DFT results

Crystal; Space group; Functional; E_f [eV atom⁻¹]; experiment
calcite-type CdCO3; -; DFT (PBE); -1.35; formation enthalpy -750.6 kJ/mol (otavite, 298 K)
Rb2Sn2O3; I213; r²SCAN+rVV10; -1.62; -
K2NaAlF6; Fm-3m; PBE0; -3.34; -
SrSiF6; R-3; DFT (r2SCAN); -3.78; -